Computed values

r²SCAN gives Rh2Ru intermetallic in No. 71 a transverse speed of sound in a polycrystal of 3.912 km/s and an elastic Debye temperature of 540.1 K.
MACE-MPA-0 (machine-learned potential) predicts that the lanthanum yttrium oxide LaYO4 in No. 1 has a transverse speed of sound in a polycrystal of 2.758 km/s and an elastic Debye temperature of 376.3 K.